Computed values

According to r²SCAN, rhombohedral SnGeO3 in No. 146 (remark: doubtful: it includes the strain energy of another functional's geometry) has an enthalpy of mixing ΔH_mix from the R-3 end members Sn2O3 and Ge2O3 of 18.61 meV per atom.